Formula & Symmetry & System & experimental value & Functional & Remark & Result \\
\hline
S3 Te1 W2 & - & freestanding sheet & - & GGA-PBE & doubtful & hole effective mass mh* harmonically averaged over directions 3.210 m_0 \\
vacancy-ordered double perovskite cesium hexaiodostannate & - & -1.5% uniaxial strain along [111] & - & GGA-PBE & doubtful: the gap is so narrow that the bands may be inverted & hole effective mass mh* harmonically averaged over directions 0.984 m_0 \\
thallium(I) bromide (TlBr) & F-43m & - & TlBr (cubic, Pm-3m): hole mass 0.7 m_e (polaron) & GGA-PBEsol & - & hole effective mass mh* harmonically averaged over directions 1.293 m_0 \\
Bi2 Ge1 Sb2 Te7 & P3m1 & - & - & rev-vdW-DF2 & doubtful: the gap is so narrow that the bands may be inverted & hole effective mass mh* harmonically averaged over directions 0.057 m_0 \\
Bi2 Cd3 Cl8 S2 & C2/m & - & - & LDA (VWN) & - & hole effective mass mh* harmonically averaged over directions 1.684 m_0 \\
titania (TiO2) & P3221 & - & TiO2 (anatase, I41/amd): hole mass 0.8 m_e (298 K) & r²SCAN & doubtful & hole effective mass mh* harmonically averaged over directions 1.691 m_0 \\
Mo3 O12 W1 & Pm & +2.4% uniaxial strain along [100] & - & rev-vdW-DF2 & - & hole effective mass mh* harmonically averaged over directions 1.848 m_0; strain energy 3.300 meV/atom; uniaxial stress (+ tensile, − compressive) 3.374 GPa \\
BaMgOS & R3m & - & - & GGA-PBEsol & - & hole effective mass mh* harmonically averaged over directions 0.708 m_0 \\
Al1 Bi1 O6 Sc2 & P-6m2 & - & - & GGA-PBEsol & - & hole effective mass mh* harmonically averaged over directions 0.924 m_0 \\
MgZnO2 & Pmc21 & +1.6% uniaxial strain along [100] & - & LDA & - & hole effective mass mh* harmonically averaged over directions 1.030 m_0; strain energy 1.133 meV/atom; uniaxial stress (+ tensile, − compressive) 1.959 GPa \\
Ga2Al2B3As7 & I-4m2 & +1.2% uniaxial strain along [100] & - & GGA-PBEsol & - & hole effective mass mh* harmonically averaged over directions 0.192 m_0; strain energy 1.241 meV/atom; uniaxial stress (+ tensile, − compressive) 1.784 GPa \\
Li2CdSnS4 & Pmn21 & +3.6% biaxial strain in the (001) plane & - & LDA & - & hole effective mass mh* harmonically averaged over directions 0.540 m_0 \\
Al3 B4 N7 & Cm & at 6 GPa & - & GLLB-SC & - & hole effective mass mh* harmonically averaged over directions 1.277 m_0 \\
sulfur diiodide (SI2) & P42/mnm & - & - & r²SCAN+D3(BJ) & doubtful & hole effective mass mh* harmonically averaged over directions 1.050 m_0 \\
Mo4 S10 W1 & Cm & - & - & PBE+D3(BJ) & - & hole effective mass mh* harmonically averaged over directions 0.687 m_0 \\
Br3 Cl3 Cs2 Ge2 & Cm & at 1 GPa & - & GGA-PBEsol & - & hole effective mass mh* harmonically averaged over directions 0.048 m_0 \\